Calculated properties

We ran PBEsol on the (110) surface of Sr2MgZn (P4/mmm) (8.2 Å film) and found that its surface formation energy is 0.6 J m⁻².
When Al₂AsSb(010) (Pmc2₁, orthorhombic) (14.4 Å thick layer) is calculated with r2SCAN+D3(BJ) (remark: doubtful: it includes the strain energy of another functional's geometry), the surface formation energy is 0.8 J m⁻².
When Ge₂HfO₈Sn(100) (Cmmm, orthorhombic) (9.7 Å thick layer) is calculated with r2SCAN, the surface formation energy is 1.3 J m⁻².
When AlGePt₄Sc₂(010) (Amm2, orthorhombic) (8.8 Å thick layer) is calculated with r2SCAN, the surface formation energy is 1.7 J m⁻².